DFT results

We ran PBE on CdMnTe₂ in Cmmm and found that its longest Mn bond length in the first coordination shell is 2.991 Å.

When BiMn₂VO₇ in Cm (biaxially strained by -1% in the (001) plane) is calculated with PBE, the longest Mn bond length in the first coordination shell is 2.182 Å and the (001) out-of-plane strain is 0.730 %.

When MnCoB8 in P2/m (+3% biaxial strain in the (001) plane) is calculated with PBE, the longest Mn bond length in the first coordination shell is 2.329 Å and the (001) out-of-plane strain is -1.181 %.

When RbVMnO₆ in Imma (biaxially strained by +0.75% in the (100) plane) is calculated with LDA, the longest Mn bond length in the first coordination shell is 1.785 Å and the (100) out-of-plane strain is -0.415 %.

We ran rev-vdW-DF2 on MnHfO₂Br₂ in Pmm2 (+2.4% [010] uniaxial strain) and found that its longest Mn bond length in the first coordination shell is 2.511 Å and its mean lateral strain ε_lat is -0.698 %.

When MnFe₅ in P2/m (biaxially strained by -1% in the (010) plane) is calculated with PBEsol, the longest Mn bond length in the first coordination shell is 2.416 Å and the (010) out-of-plane strain is 0.698 %.

When Mn₂Ni₄ZnGe in C2/m (-1.2% [001] uniaxial strain) is calculated with PBEsol, the longest Mn bond length in the first coordination shell is 2.632 Å and the mean lateral strain ε_lat is 0.472 %.

When Mn₂FeCo₃Ni₆ in Pmm2 (biaxially strained by -0.8% in the (001) plane) is calculated with PBE, the longest Mn bond length in the first coordination shell is 2.544 Å and the (001) out-of-plane strain is 0.858 %.

We ran PBE on ZrTaMn in Imma and found that its longest Mn bond length in the first coordination shell is 3.219 Å.

We ran PBE on MnZnS₂ in Cm (biaxially strained by +1% in the (001) plane) and found that its longest Mn bond length in the first coordination shell is 2.415 Å and its (001) out-of-plane strain is -0.744 %.

When MnPtNi₂ in Pmm2 (biaxially strained by +1% in the (001) plane) is calculated with PBEsol, the longest Mn bond length in the first coordination shell is 2.727 Å and the (001) out-of-plane strain is -0.925 %.

We ran PBEsol on Mn2Fe3 in Fmmm (+2.4% uniaxial strain along [010]) and found that its longest Mn bond length in the first coordination shell is 2.427 Å and its mean lateral strain ε_lat is -0.643 %.

We ran PBE on Mn2FeO3 in P2/m (-0.75% biaxial strain in the (001) plane) and found that its longest Mn bond length in the first coordination shell is 2.217 Å and its (001) out-of-plane strain is 0.688 %.

When Mn₂AlSb in P2₁ (biaxially strained by -0.8% in the (100) plane) is calculated with PBE, the longest Mn bond length in the first coordination shell is 3.096 Å and the (100) out-of-plane strain is 0.649 %.

We ran PBEsol on Mn5O8 in C2/m (-1% biaxial strain in the (001) plane) (remark: doubtful: this method may have relaxed the cell to another structure than the given one) and found that its longest Mn bond length in the first coordination shell is 2.065 Å and its (001) out-of-plane strain is 0.782 %.

We ran PBEsol on Mn2IrCo in C2/m (+3% biaxial strain in the (001) plane) (remark: not the ground state) and found that its longest Mn bond length in the first coordination shell is 2.637 Å and its (001) out-of-plane strain is -2.146 %.